DFT results

When Er1 P2 Se6 Tl1 in P21 (at 600 kelvin) is calculated with r2SCAN+rVV10, the median phonon mean free path for heat conduction is 19 nm, the median velocity of the phonons responsible for heat conduction is 1.5 km s⁻¹ and the median relaxation time of heat-carrying phonons is 9.8 ps.
When cristobalite-type BPO4 in I-4 (at 600 kelvin) is calculated with DFT (r2SCAN), the median phonon mean free path for heat conduction is 17 nm, the median velocity of the phonons responsible for heat conduction is 5.3 km s⁻¹ and the median relaxation time of heat-carrying phonons is 3.2 ps.
When HfNBr in Pmmn (at 300 K) is calculated with r2SCAN+rVV10, the median phonon mean free path for heat conduction is 20 nm, the median velocity of the phonons responsible for heat conduction is 2.4 km s⁻¹ and the median relaxation time of heat-carrying phonons is 11 ps.
When Co1 Cr1 S2 in P-4m2 (at 600 kelvin) is calculated with r2SCAN+rVV10, the median phonon mean free path for heat conduction is 48 nm, the median velocity of the phonons responsible for heat conduction is 3.5 km s⁻¹ and the median relaxation time of heat-carrying phonons is 16 ps.
We ran DFT (r2SCAN) on Cu3 Ti1 in Pmmn (at 600 kelvin) and found that its median phonon mean free path for heat conduction is 6.1 nm, its median velocity of the phonons responsible for heat conduction is 2.7 km s⁻¹ and its median relaxation time of heat-carrying phonons is 2.1 ps.
When Ni2 O14 P4 Si1 in C2/c (at 300 kelvin) is calculated with r2SCAN+U, the median phonon mean free path for heat conduction is 19 nm, the median velocity of the phonons responsible for heat conduction is 2.9 km s⁻¹ and the median relaxation time of heat-carrying phonons is 5.6 ps.
We ran r2SCAN+U on NiB4O7 in Cmcm (at 600 K) and found that its median phonon mean free path for heat conduction is 42 nm, its median velocity of the phonons responsible for heat conduction is 5.4 km s⁻¹ and its median relaxation time of heat-carrying phonons is 7.0 ps.
We ran DFT (r2SCAN) on Cr3 Cu2 Hf1 Se8 in R-3m (at 600 kelvin) and found that its median phonon mean free path for heat conduction is 60 nm, its median velocity of the phonons responsible for heat conduction is 2.1 km s⁻¹ and its median relaxation time of heat-carrying phonons is 21 ps.